Simulation summary

We ran DFT (r2SCAN) on the 119Sn Mössbauer spectrum of SnCuPt$_3$ [C2/c] and found that its Sn isomer shift relative to CaSnO$_3$ or SnO$_2$ is 1.20 mm/s, its quadrupole splitting (QS) at the Sn site is 0.50 mm/s, its Sn-site V$_{zz}$ is -5.89 ×10²¹ V/m² and its electric field gradient asymmetry η at the tin nucleus is 0.35.

We ran DFT (r2SCAN) on the 119Sn Mössbauer spectrum of SnRh$_3$Te$_5$ [P2/m] and found that its Sn isomer shift relative to CaSnO$_3$ or SnO$_2$ is 2.15 mm/s, its quadrupole splitting (QS) at the Sn site is -1.54 mm/s, its Sn-site V$_{zz}$ is 18.6 ×10²¹ V/m² and its electric field gradient asymmetry η at the tin nucleus is 0.04.

When the 119Sn Mössbauer spectrum of SnZrSe$_3$S [Pmn2$_1$] is calculated with r2SCAN+rVV10, the Sn isomer shift relative to CaSnO$_3$ or SnO$_2$ is 1.41 mm/s, the quadrupole splitting (QS) at the Sn site is -0.56 mm/s, the Sn-site V$_{zz}$ is 6.77 ×10²¹ V/m² and the electric field gradient asymmetry η at the tin nucleus is 0.02.

When the 119Sn Mössbauer spectrum of SnErGe [Cmcm] is calculated with DFT (r2SCAN), the Sn isomer shift relative to CaSnO$_3$ or SnO$_2$ is 2.07 mm/s, the quadrupole splitting (QS) at the Sn site is 1.39 mm/s, the Sn-site V$_{zz}$ is -16.7 ×10²¹ V/m² and the electric field gradient asymmetry η at the tin nucleus is 0.13.